According to HSE, the neutral Br self-interstitial in tetragonal RbTlClBr (P4/mmm, no. 123) (vs. pure elements, 32 atoms/cell) (remark: doubtful: it includes the strain energy of another functional's geometry) has a defect formation energy of 0.83 eV.
According to r²SCAN, a neutral Hf interstitial in Hf4SiN2 (Cmcm) (42-atom cell, from the pure elements) has a defect formation energy of 7.80 eV.